| Crystal | System | Theory | Remark | Core-level In 3d binding-energy shift (relative to its element's mean in the defect-free film) [eV] |
|---|---|---|---|---|
| InGaZnO4 quenched into the amorphous state at 3 K ps⁻¹ | In atom (neighbours O at 2.06, 2.06, 2.15, 2.20 and 2.26 Å; nearest metal Ga at 3.17 Å; 2.33 Å from the defect) at an O vacancy (charge +2; the missing O was bonded to 3 In; nearest metals In at 1.9 Å, In at 2.3 Å, In at 2.3 Å, Ga at 3.0 Å and Ga at 3.5 Å) | LAK ΔSCF on r²SCAN geometries | not checked against measurements; a learned potential made the glass; without the cell's charged background, about 0.2 eV higher per unit of positive charge | 0.10 |